Calculated properties

Formula  System  Method  Remark  Isotropic hyperfine parameter a for ²⁷Al [MHz]  ²⁷Al anisotropic hyperfine constant b (A∥ = a + 2b) [MHz]
2H-AlN  substitutional vanadium on the Al site, charge +1, spin 1/2, about Cs symmetry, nucleus: Al with 4 N at 1.88 to 1.92 Å, 3.12 Å from the atom with the most spin  r2SCAN on HSE06 geometries  sensitive to the k-mesh; rough, as it's sensitive to the k-mesh; the isotropic part lacks core polarization  0.62  0.43